Task: estimate the PBEsol result for the band of the twist of SiH2 bonded to C and Ge (mixed with the rock of CH3 bonded to Si; one mode per cell) at the reacting site after the step SiH3CH3(g) → SiH2CH3* + H* (at the two atoms of one dimer (bare Si and bare Ge)) on clean 2×1-reconstructed Si(001) surface (2.4 nm² surface cell) (remark: not checked against measurements; the product may have lower forms).
Answer: IR band intensity per simulation cell (electric field along the surface normal) 0.2 km/mol

Q: What does rev-vdW-DF2 give for the band of the rock of CH3 bonded to Si (mixed with the antisymmetric Si-C stretch of CH3 bonded to Si; the 3rd highest in wavenumber of 3 such; 3 modes per cell) at the reacting site after the step O-H* + SiMe3(OEt) → O-SiMe3* + EtOH on amorphous SiO2 surface model (OH coverage = 4.1 nm⁻²) (1.5 nm² surface cell) (remark: not checked against measurements; one small patch, and a learned potential made the glass; the product may have lower forms)?
A: The IR band intensity per simulation cell (electric field along the surface normal) is 0.4 km/mol.